Crystal & Symmetry & Functional & Result \\
\hline
SrCuAl2 & Cmcm & r2SCAN & electron occupation of the 3d subshell per copper atom 9.7; occupied Cu 3d band centre relative to E$_F$ -3.73 eV; electron occupation of the 3p subshell per aluminum atom 2.7; occupied Al 3p band centre relative to E$_F$ -2.60 eV \\
MgBaS$_2$ & #14 & r²SCAN+rVV10 & electron occupation of the 5p subshell per barium atom 6.0; barycentre of the filled part of the Ba 5p band referenced to the valence band edge E$_v$ -12.19 eV; electron occupation of the 3p subshell per sulfur atom 5.4; barycentre of the filled part of the S 3p band referenced to the valence band edge E$_v$ -1.92 eV \\